DFT results

| crystal | symmetry | method | remark | result |
|---|---|---|---|---|
| Cd$_2$PbSeS$_2$ | Cm | MS1 | - | reciprocal of the direction-averaged inverse hole effective mass 1.342 m₀ |
| AlGa$_6$N$_7$ | R3m | DFT (PBEsol) | - | reciprocal of the direction-averaged inverse hole effective mass 0.455 m₀; G$_H$ 107.3 GPa; isotropic Young's modulus in the Voigt–Reuss–Hill (VRH) scheme 270.9 GPa; elastic stiffness c11 366.1 GPa; elastic stiffness c12 118.0 GPa |
| CsO$_4$I | F$\bar{4}$3m | DFT (r2SCAN) | doubtful | reciprocal of the direction-averaged inverse hole effective mass 3.032 m₀ |
| ordered Bi$_2$Se$_{1.5}$S$_{0.5}$Te | Pm | OFR2 | - | reciprocal of the direction-averaged inverse hole effective mass 0.664 m₀ |
| B$_3$PAsSb | P3m1 | vdW-DF-cx | - | reciprocal of the direction-averaged inverse hole effective mass 0.266 m₀ |
| TiLi$_2$F$_6$ | Fm$\bar{3}$m | vdW-DF2 | doubtful | reciprocal of the direction-averaged inverse hole effective mass 3.201 m₀ |
| BaTiN2 | I-42d | DFT (r2SCAN) | - | reciprocal of the direction-averaged inverse hole effective mass 0.691 m₀ |
| B$_5$N$_3$P$_2$ | Imm2 | DFT (r2SCAN) | - | reciprocal of the direction-averaged inverse hole effective mass 0.356 m₀; G$_H$ 240.5 GPa; isotropic Young's modulus in the Voigt–Reuss–Hill (VRH) scheme 546.5 GPa; Poisson's ratio (Hill) 0.136; Vickers hardness H$_V$ from an empirical formula 36.31 GPa |
| Sn$_3$S$_3$Se$_2$Te | R3 | rVV10 | doubtful: the gap is so narrow that the bands may be inverted | reciprocal of the direction-averaged inverse hole effective mass 0.585 m₀ |
| AlAgSiS$_4$ | I$\bar{4}$ | SCAN | - | reciprocal of the direction-averaged inverse hole effective mass 1.466 m₀ |
| Au$_3$SiF$_7$ | Cm | DFT (LDA) | doubtful | reciprocal of the direction-averaged inverse hole effective mass 1.793 m₀ |
| KLi2As | R3m | DFT (PBEsol) | doubtful: the gap is so narrow that the bands may be inverted | reciprocal of the direction-averaged inverse hole effective mass 0.503 m₀ |
| Al$_3$NPAs | Imm2 | DFT (LDA) | doubtful | reciprocal of the direction-averaged inverse hole effective mass 0.314 m₀ |
| InAgCa$_2$S$_4$ | Cm | DFT (r2SCAN) | - | reciprocal of the direction-averaged inverse hole effective mass 0.749 m₀ |
| Nb$_2$CdO$_6$ | C2/m | DFT (PBEsol) | - | reciprocal of the direction-averaged inverse hole effective mass 1.145 m₀; G$_H$ 45.89 GPa; isotropic Young's modulus in the Voigt–Reuss–Hill (VRH) scheme 121.1 GPa; Poisson's ratio (Hill) 0.320; aggregate compressional wave velocity V$_P$ 5.610 km/s |
| GaScCs$_2$Te$_4$ | C2 | DFT (PBEsol) | - | reciprocal of the direction-averaged inverse hole effective mass 0.883 m₀; G$_H$ 5.90 GPa; isotropic Young's modulus in the Voigt–Reuss–Hill (VRH) scheme 15.20 GPa; Poisson's ratio (Hill) 0.289; aggregate compressional wave velocity V$_P$ 2.088 km/s |
| Cs$_3$FrCl$_4$ | Cmmm | hybrid DFT (HSE06) | doubtful | reciprocal of the direction-averaged inverse hole effective mass 1.831 m₀ |
| CaAgGaSe2S | P1 | SOGGA11 | - | reciprocal of the direction-averaged inverse hole effective mass 1.168 m₀ |
| NbTl$_2$KSe$_4$ | I$\bar{4}$2m | DFT (r2SCAN) | - | reciprocal of the direction-averaged inverse hole effective mass 0.552 m₀ |
| Li2BaGeSe2S2 | Fmm2 | AM05 | - | reciprocal of the direction-averaged inverse hole effective mass 0.842 m₀ |
| Cu3VS3Se | R3m | TASK | - | reciprocal of the direction-averaged inverse hole effective mass 0.761 m₀ |
| Nb4N4SO3 | P1 | r²SCAN+D3(BJ)-ATM | - | reciprocal of the direction-averaged inverse hole effective mass 0.998 m₀; ΔE$_{mix}$ vs. P21/c NbNO and P21/c NbNS 104.2 meV per atom |
| ordered Li$_3$Sb$_{0.25}$As$_{0.75}$ | Pm$\bar{3}$m | DFT (PBEsol) | - | reciprocal of the direction-averaged inverse hole effective mass 0.321 m₀; G$_H$ 32.62 GPa; isotropic Young's modulus in the Voigt–Reuss–Hill (VRH) scheme 76.40 GPa; max. Γ phonon freq. (computed cell) 455.0 1/cm; ΔE$_{mix}$ vs. Fm$\bar{3}$m Li$_3$Sb and Fm$\bar{3}$m Li$_3$As 8.840 meV per atom; Poisson's ratio (Hill) 0.171 |
| Al$_5$GaN$_5$As | R3 | SG4 | - | reciprocal of the direction-averaged inverse hole effective mass 0.690 m₀ |